DFT-PBE predicts that barium cerate (space group R-3) has a total magnetic moment per atom of 0.00 Bohr magnetons per atom.
r2SCAN+rVV10 predicts that Cs2SrI4 (space group I-42d) has a total magnetic moment per atom of 0.00 Bohr magnetons per atom.
DFT-r2SCAN predicts that Ti4O5 (space group I4/m) has a total magnetic moment per atom of 0.00 Bohr magnetons per atom.
r2SCAN+U predicts that CaMoF6 (space group P42/mcm) has a total magnetic moment per atom of 0.00 Bohr magnetons per atom.
DFT-PBE predicts that AgAlSi2S6 (space group P42/m) has a total magnetic moment per atom of 0.00 Bohr magnetons per atom.
r2SCAN+U gives Cs2CuMnF6 (space group I4/mmm) a total magnetic moment per atom of 0.60 Bohr magnetons per atom.
DFT-r2SCAN predicts that Sc2SnH2 (space group I4/mmm) has a total magnetic moment per atom of 0.00 Bohr magnetons per atom.
r2SCAN+rVV10 predicts that KCuMnSe2 (space group Cccm) has a total magnetic moment per atom of 0.00 Bohr magnetons per atom.
DFT-r2SCAN predicts that Ti3Re4Si2 (space group P-6) has a total magnetic moment per atom of 0.04 Bohr magnetons per atom.
r2SCAN+U predicts that SrFeGe2O6 (space group C2/c) has a total magnetic moment per atom of 0.00 Bohr magnetons per atom.
DFT-PBE gives Ce2B3C2 (space group Cmmm) a total magnetic moment per atom of 0.00 Bohr magnetons per atom.
DFT-r2SCAN predicts that RbBeSbF6 (space group P21) has a total magnetic moment per atom of 0.00 Bohr magnetons per atom.
r2SCAN+rVV10 predicts that cesium tetrafluoroaluminate (space group I41/a) has a total magnetic moment per atom of 0.00 Bohr magnetons per atom.
DFT-PBE predicts that KNa2Bi (space group Fm-3m) has a total magnetic moment per atom of 0.00 Bohr magnetons per atom.
DFT-PBE gives Mg4Fe7Ge6 (space group Im-3m) a total magnetic moment per atom of 0.55 Bohr magnetons per atom.
DFT-r2SCAN predicts that GdCo3Ni2 (space group P6/mmm) has a total magnetic moment per atom of 0.24 Bohr magnetons per atom.
r2SCAN+rVV10 gives Sr3SnSe4 (space group P4/mmm) a total magnetic moment per atom of 0.00 Bohr magnetons per atom.
DFT-r2SCAN predicts that Ca2AgBi (space group Fm-3m) has a total magnetic moment per atom of 0.00 Bohr magnetons per atom.
r2SCAN+U+rVV10 gives Tl4Fe3Cl12 (space group C2/m) a total magnetic moment per atom of 0.00 Bohr magnetons per atom.
DFT-r2SCAN gives RbBi2F7 (space group R-3m) a total magnetic moment per atom of 0.00 Bohr magnetons per atom.
DFT-r2SCAN gives NiMnS2 (space group P3m1) a total magnetic moment per atom of 0.76 Bohr magnetons per atom.
DFT-r2SCAN gives RhSi2 (space group Fm-3m) a total magnetic moment per atom of 0.00 Bohr magnetons per atom.
DFT-r2SCAN gives LaRhH6 (space group F-43m) a total magnetic moment per atom of 0.00 Bohr magnetons per atom.
DFT-PBE predicts that PrCr2B6 (space group Immm) (remark: 4f moments left out) has a total magnetic moment per atom of 0.00 Bohr magnetons per atom.